TiPt2Zn2 (C2/m), (100) surface, 9.2 Å film
functional: DFT (r2SCAN)
density of electronic states g(E) within roughly 0.2 eV on either side of the Fermi level: 0.658 states/eV per atom

Au2In6Sn (P-3m1)
functional: DFT (r2SCAN)
density of electronic states g(E) within roughly 0.2 eV on either side of the Fermi level: 0.321 states/eV per atom

monoclinic Ti4W (P21/m), (010) facet, 6.9 Å thick layer
functional: DFT (PBEsol)
density of electronic states g(E) within roughly 0.2 eV on either side of the Fermi level: 1.645 states/eV per atom

Ga, (010) film, about 12 Å thick
functional: DFT (PBEsol)
remark: doubtful
density of electronic states g(E) within roughly 0.2 eV on either side of the Fermi level: 0.410 states/eV per atom

orthorhombic Ir2Ni (Immm), (100) facet, 12.1 Å thick layer
functional: DFT (PBEsol)
density of electronic states g(E) within roughly 0.2 eV on either side of the Fermi level: 1.365 states/eV per atom

PaO2 (Fm-3m)
functional: r2SCAN-L
density of electronic states g(E) within roughly 0.2 eV on either side of the Fermi level: 0.845 states/eV per atom
⟨vF⟩: 2.010 10⁵ m/s

hexagonal TaNbInC (P-6m2), (11-20) facet, 7.9 Å thick layer
functional: r2SCAN+SOC
density of electronic states g(E) within roughly 0.2 eV on either side of the Fermi level: 0.625 states/eV per atom

orthorhombic HfAu5 (Cmmm), (010) facet, 6.0 Å thick layer
functional: MS-PBEl
density of electronic states g(E) within roughly 0.2 eV on either side of the Fermi level: 0.742 states/eV per atom

monoclinic NiCuS4 (C2/c), two-dimensional crystal, 1-layer slab
functional: r2SCAN+rVV10
remark: doubtful: the average over energy may be far from the value at the Fermi level itself, and can even change the other way
density of electronic states g(E) within roughly 0.2 eV on either side of the Fermi level: 0.511 states/eV per atom

HfNi2Si2 (P4/nmm), (100) surface, 7.4 Å film
functional: HISS
density of electronic states g(E) within roughly 0.2 eV on either side of the Fermi level: 0.389 states/eV per atom

rhombohedral tin sesquiselenide (R-3c), (0001) facet, 9.7 Å thick layer
functional: r2SCAN+D3(BJ)
density of electronic states g(E) within roughly 0.2 eV on either side of the Fermi level: 0.643 states/eV per atom

hexagonal Hf4GePN2 (P-6m2)
functional: DFT (PBEsol)
density of electronic states g(E) within roughly 0.2 eV on either side of the Fermi level: 0.254 states/eV per atom

cubic HfZrMoIr (F-43m), (110) facet, 4.6 Å thick layer
functional: DFT (LDA)
density of electronic states g(E) within roughly 0.2 eV on either side of the Fermi level: 1.008 states/eV per atom

orthorhombic V2Pt (Fmmm), (001) facet, 17.6 Å thick layer
functional: optB88-vdW
density of electronic states g(E) within roughly 0.2 eV on either side of the Fermi level: 1.366 states/eV per atom

monoclinic Co2Ni3Al2 (C2/m), (100) facet, 3.7 Å thick layer
functional: HISS
density of electronic states g(E) within roughly 0.2 eV on either side of the Fermi level: 0.229 states/eV per atom
electron spin polarization in an energy window around EF: 19.68 %

RuNi2Ga3 (P4/mmm), (110) surface, 8.5 Å film
functional: hybrid DFT (HSE06)
density of electronic states g(E) within roughly 0.2 eV on either side of the Fermi level: 0.281 states/eV per atom

PdTeI (P42/mmc), (001) surface, 5.6 Å film
functional: DFT (r2SCAN)
density of electronic states g(E) within roughly 0.2 eV on either side of the Fermi level: 0.661 states/eV per atom

tetragonal IrRh2Pt (P4/mmm)
functional: DFT (LDA)
density of electronic states g(E) within roughly 0.2 eV on either side of the Fermi level: 1.090 states/eV per atom
⟨vF⟩: 4.679 10⁵ m/s

orthorhombic ordered MnP0.5As0.5 (Pmn21), (100) facet, 9.7 Å thick layer
functional: DFT (LDA)
density of electronic states g(E) within roughly 0.2 eV on either side of the Fermi level: 0.531 states/eV per atom
electron spin polarization in an energy window around EF: -38.79 %
maximum local spin moment: 3.180 Bohr magnetons

TiTaW (P3m1), (11-20) surface, 9.0 Å film
functional: HSE12s
density of electronic states g(E) within roughly 0.2 eV on either side of the Fermi level: 0.824 states/eV per atom

tetragonal MgGa2Al2 (I4/mmm), (100) facet, 8.2 Å thick layer
functional: DFT (PBEsol)
remark: doubtful
density of electronic states g(E) within roughly 0.2 eV on either side of the Fermi level: 0.373 states/eV per atom

Ta4C2N (R-3m), (11-20) surface, 7.8 Å film
functional: BEEF-vdW
density of electronic states g(E) within roughly 0.2 eV on either side of the Fermi level: 0.596 states/eV per atom

cubic PdAuIn2 (Fm-3m), (110) facet, 11.7 Å thick layer
functional: r2SCAN+rVV10
remark: doubtful
density of electronic states g(E) within roughly 0.2 eV on either side of the Fermi level: 0.290 states/eV per atom

cubic Y2ZnAl (Fm-3m), (110) facet, 10.0 Å thick layer
functional: HISS
density of electronic states g(E) within roughly 0.2 eV on either side of the Fermi level: 0.665 states/eV per atom